{"compound": "ScMnPt2", "space_group": "P4/mmm", "system": "neutral Sc vacancy (VSc), 32-atom cell, chemical potentials of the pure elements", "method": "DFT-r2SCAN", "defect formation enthalpy ΔHf [eV]": 2.92}
{"compound": "Si6Ge5Sn", "space_group": "P-4m2", "system": "Sb atom occupying a Ge lattice site (SbGe) (site 3 of 3), site fraction 1/20", "method": "DFT-r2SCAN", "substitution energy E_sub [eV]": 0.99}
{"compound": "Ba3Ca(110) slab", "space_group": "P4/mmm", "system": "film 6.8 angstroms in thickness", "method": "r²SCAN+SOC", "workfunction [eV]": 2.34}
{"compound": "CaLaPTe(11-20) slab", "space_group": "R3m", "system": "film 19.5 angstroms in thickness", "method": "DFT-PBEsol", "EA [eV]": 3.32}
{"compound": "Ge2Si5(100) slab", "space_group": "C2/m", "system": "H-terminated 15.7 Å slab", "method": "DFT (LDA)", "remark": "doubtful: it includes the strain energy of another functional's geometry", "γ (relative to bulk and molecular H2) [J m⁻²]": 0.312}
{"compound": "MgGa2GeN4(100) slab", "space_group": "I-42m", "system": "film 4.6 angstroms in thickness", "method": "DFT-HSE06", "E_vac − E_VBM [eV]": 6.16}
{"compound": "Pt2Si3", "space_group": "P63/mmc", "system": "Bi atom occupying a Si lattice site (BiSi) (6-fold site), 4.17% Bi-doped", "method": "DFT-r2SCAN", "lattice parameter along the a axis [Å]": 3.943, "c-axis length [Å]": 12.09, "average nearest-neighbor distance at the 6-coordinate dopant site [Å]": 2.778, "change in average atomic volume [%]": 2.399}
{"compound": "SrCaAg(001) slab", "space_group": "C2/m", "system": "film 14.5 angstroms in thickness", "method": "r²SCAN+SOC", "calculated energy gap [eV]": 0.00}
{"compound": "beta-Al2TiO5", "system": "Sn atom occupying an Al lattice site (SnAl), site fraction 1/12", "method": "r²SCAN-L", "remark": "doubtful: it includes the strain energy of another functional's geometry", "substitution energy E_sub [eV]": 5.67}
{"compound": "Ca2PdAu", "space_group": "P21/m", "method": "DFT-HSE06", "remark": "doubtful: it includes the strain energy of another functional's geometry", "formation enthalpy [eV/atom]": -0.78}
{"compound": "Ta2MoCo8Ni", "space_group": "P3m1", "system": "neutral Co vacancy (VCo) (next to 12 Co, 3 Mo and 1 Ta), 36-atom cell, chemical potentials of the pure elements", "method": "r²SCAN+rVV10", "defect formation enthalpy ΔHf [eV]": 2.48}
{"compound": "Ga6P4AsSb", "space_group": "Pm", "system": "neutral Sb-on-Ga antisite (SbGa) (site 4 of 6), 24-atom cell, chemical potentials of the pure elements", "method": "MACE-MPA-0 (machine-learned potential)", "defect formation enthalpy ΔHf [eV]": 1.57}
{"compound": "Mg2AuAg", "space_group": "Fm-3m", "method": "DFT-r2SCAN", "formation enthalpy [eV/atom]": -0.43}
{"compound": "La2AuAl7", "space_group": "P4mm", "system": "neutral Au vacancy (VAu), cell size N_atoms = 40", "method": "optB88-vdW", "N(E) within ~0.4 eV of EF [states/eV per atom]": 0.388}
{"compound": "CdZnO2", "space_group": "Cm", "system": "neutral O vacancy (VO) (site 7 of 8), 32-atom cell, chemical potentials of the pure elements", "method": "MACE-MPA-0 (machine-learned potential)", "defect formation enthalpy ΔHf [eV]": 2.71}
{"compound": "NbV5W4(110) slab", "space_group": "P4/mmm", "system": "film 4.3 angstroms in thickness", "method": "DFT-r2SCAN", "surface energy γ [J m⁻²]": 3.01}